Relaxed structures from a DFT study of the aqueous equilibrium [Cr(H2O)6]³⁺ + I⁻ ⇌ [CrI(H2O)5]²⁺ + H2O

They can include metastable forms and fragments. Learned potentials proposed many of the starting structures.

A dissolved species (1 Cr, 10 H, 1 I and 5 O atoms, charge +2, quartet), relaxed in B3LYP-D4 in a continuum of water:
17
pbc="F F F"
Cr 0.004 0.249 -0.135
I -0.588 2.561 -1.373
O -1.725 0.174 0.884
O 1.806 0.076 -1.014
O 0.486 -1.489 0.835
O -0.783 -0.827 -1.633
O 0.892 1.224 1.378
H -2.569 0.15 0.399
H -1.844 0.786 1.632
H 2.493 0.729 -0.792
H 1.844 -0.062 -1.977
H 1.139 -2.069 0.405
H -0.251 -2.056 1.124
H -0.974 -1.763 -1.442
H -1.54 -0.484 -2.14
H 1.049 0.704 2.188
H 0.563 2.096 1.66

A dissolved species (1 Cr, 10 H, 1 I and 5 O atoms, charge +2, quartet), relaxed in B3LYP-D4 in a continuum of water:
17
pbc="F F F"
Cr 0.06 -0.243 0.119
I 1.149 -2.245 1.538
O 1.722 -0.047 -0.985
O 0.685 1.191 1.377
O -0.816 1.27 -0.95
O -1.676 -0.413 1.11
O -0.679 -1.467 -1.296
H 1.824 0.786 -1.481
H 2.592 -0.256 -0.602
H 1.64 1.359 1.469
H 0.3 1.227 2.271
H -0.433 2.16 -0.858
H -0.951 1.118 -1.902
H -2.276 0.354 1.076
H -1.694 -0.75 2.024
H -0.055 -1.958 -1.859
H -1.39 -2.085 -1.052

A dissolved species (1 Cr, 10 H, 1 I and 5 O atoms, charge +2, quartet), relaxed in B3LYP-D4 in a continuum of water:
17
pbc="F F F"
Cr -0.281 0.066 -0.184
I -2.792 0.436 -1.071
O 0.203 1.968 -0.602
O 0.37 -0.454 -2.017
O -0.723 0.562 1.71
O 1.641 -0.177 0.474
O -0.649 -1.869 0.196
H 2.201 -0.821 0.006
H 1.118 0.05 -2.384
H -1.305 -0.026 2.224
H -0.054 -2.316 0.825
H -0.481 2.661 -0.605
H 1.767 -0.331 1.427
H 0.975 2.334 -0.133
H 0.559 -1.397 -2.173
H -1.554 -2.164 0.404
H -0.999 1.476 1.903

A dissolved species with 12 outer waters (1 Cr, 34 H, 1 I and 17 O atoms, charge +2, quartet), relaxed in B3LYP-D4 in a continuum of water:
53
pbc="F F F"
Cr -0.222 1.512 -0.609
I -0.656 4.024 -1.647
O -2.066 1.541 0.234
O 1.558 1.323 -1.508
O 0.019 -0.25 0.266
O -1.001 0.63 -2.238
O 0.652 2.274 1.034
H -2.513 2.403 0.259
H -2.139 1.138 1.162
H 2.338 1.347 -0.884
H 1.611 0.5 -2.067
H 0.936 -0.635 0.316
H -0.576 -1.007 -0.01
H -0.355 -0.012 -2.652
H -1.853 0.148 -2.071
H 0.566 1.709 1.859
H 0.471 3.218 1.317
O 0.879 -3.077 -1.463
H -0.027 -2.967 -1.09
H 0.949 -3.998 -1.755
O 1.02 -1.787 3.004
H 1.508 -1.85 2.157
H 0.109 -2.094 2.8
O 0.228 4.775 1.804
H -0.402 4.837 2.54
H -0.22 5.21 1.058
O 2.245 -1.684 0.444
H 1.941 -2.307 -0.259
H 3.111 -1.351 0.164
O -1.703 -2.313 2.414
H -2.008 -1.385 2.548
H -2.251 -2.862 2.995
O 1.071 -0.818 -3.011
H 1.063 -1.699 -2.568
H 1.329 -0.954 -3.955
O 0.404 0.818 3.238
H 0.716 -0.13 3.196
H 0.751 1.193 4.061
O -1.502 -2.339 -0.303
H -2.275 -1.888 -0.707
H -1.72 -2.487 0.648
O -3.281 -0.528 -1.41
H -3.371 0.169 -0.734
H -4.121 -0.55 -1.893
O 3.37 1.67 0.4
H 3.653 0.86 0.854
H 2.598 1.986 0.912
O -2.179 0.421 2.587
H -2.847 0.774 3.195
H -1.296 0.643 2.981
O 1.762 -1.066 -5.645
H 1.117 -1.567 -6.168
H 2.606 -1.519 -5.801
